Computed values

[PBEsol] MnP-type platinum monogermanide(101): surface energy = 1.2 J/m²
[r2SCAN] CuPd₂CoGe₂(011) (space group Pmn2₁), no spin: surface energy = 1.4 J/m²
[r²SCAN+rVV10] FeV2O4 (space group Fd-3m), (103) surface (remark: may be polar): surface energy = 1.7 J/m²
[r2SCAN] Sn₂InV₉(102) (space group P4₂/mmc): surface energy = 2.1 J/m²
[r²SCAN+rVV10] CsEu2F7 (space group C2/m), (100) surface: surface energy = 0.5 J/m²
[r2SCAN] MnZr₆Te₂(213̄0) (space group P6̄2m): surface energy = 1.3 J/m²
[r2SCAN] CuRh₅Y₆(332) (space group Cmmm): surface energy = 1.4 J/m²
[r²SCAN+rVV10] indium(II) telluride-I(310): surface energy = 0.3 J/m²
[r2SCAN] RuCoVSi(102) (space group P4/nmm): surface energy = 2.5 J/m²
[r2SCAN] CrBa₂S₄(001) (space group Pnma): surface energy = 0.3 J/m²
[r²SCAN+rVV10] Sn₂ScSbS₆(010) (space group P1): surface energy = 0.2 J/m²
[r²SCAN+rVV10] MoAgCsS₄(100) (space group P2): surface energy = 0.1 J/m²
[r2SCAN] IrCo(202̄1) (space group P6̄m2): surface energy = 2.5 J/m²
[r2SCAN] BaNi2N2 (space group I4/mcm), (001) surface: surface energy = 0.8 J/m²
[r2SCAN] MoZrN₂(102) (space group Pnma): surface energy = 2.1 J/m²
[r²SCAN+rVV10] NbTe5 (space group Cmcm), (021) surface: surface energy = 0.3 J/m²
[r2SCAN] Ag3BiFe4O12 (space group Im-3), (211) surface: surface energy = 0.9 J/m²
[r2SCAN] Cd₄CaO₅(310) (space group I4/m): surface energy = 0.8 J/m²
[r2SCAN] delafossite AgAlO2 (space group R-3m), (01-12) surface: surface energy = 1.0 J/m²
[r2SCAN] fluorite-type strontium difluoride(111): surface energy = 0.4 J/m² [expt.: surface energy = 0.43 J/m² (single crystal, (111) face, cleavage)]
[r2SCAN] Ti₃N(112̄2) (space group P6₃22): surface energy = 2.5 J/m²
[r2SCAN] AlVO4 (space group I-4), (100) surface: surface energy = 0.8 J/m²
[r2SCAN] KLaAg6Sc3SbO12 (space group P312), (2-1-12) surface: surface energy = 0.8 J/m²
[r2SCAN] VGaSc₂N₂(101̄4) (space group P6₃/mmc): surface energy = 1.6 J/m²